First-principles data

hexagonal Au1 Dy1 Si1 in P-6m2, #187; r2SCAN; volume: 20.6 Å³/atom
rhombohedral ordered TlI0.5Br0.5 in R-3m, #166; r2SCAN+rVV10; bulk modulus: 20 GPa
Cs2PdBr4 in P4/mmm; the RPA on the volume (on PBEsol's orbitals); volume by the RPA: 40.86 Å³ per atom
monoclinic Bi5 Rb4 Se10 in C2/m, #12; r2SCAN+rVV10; theoretical band gap: 0.00 eV
monoclinic Cs1 Ni1 O2 in C2/m, #12; r2SCAN+U (remark: the magnetic order is undecided); largest atomic moment: 0.85 μB; lead of parallel spins over the best other order: 0.0 meV per magnetic atom
monoclinic Cr1 Lu2 O6 Rb3 in C2/m, #12; r2SCAN (remark: the magnetic order is undecided); largest atomic moment: 2.53 μB; magnetisation: 0.19 T; lead of parallel spins over the best other order: 0.0 meV per magnetic atom
tetragonal Cd1 Fe1 Pd2 in I4/mmm, #139; r2SCAN; volume: 15.4 Å³/atom
monoclinic Ga3 Li3 S2 Se4 in C2, #5; PBE; net moment: 0.00 μB/atom